Calculated properties

crystal & system & theory & remark & log10 of the net rate per site in s⁻¹, ignoring competing reactions (150 °C) & log10 of the net rate per site in s⁻¹, ignoring competing reactions (250 °C) & log10 of the net rate per site in s⁻¹, ignoring competing reactions (350 °C) & log10 of the net rate per site in s⁻¹, ignoring competing reactions (450 °C) \\
\hline
amorphous SiO2 with 4.1 OH/nm² & reaction O-H* + SiCl4 → O-SiCl3* + HCl, lateral cell area 1.45 nm², under 10 Pa of gas & transition-state theory on r2SCAN+rVV10 & this method missed its lab check on sticking probabilities; one patch of a glass that a learned potential made; the adsorbed and transition states count from slightly different forms of the surface; the slab has a lower form & -7.0 & -5.8 & -4.9 & -4.3 \\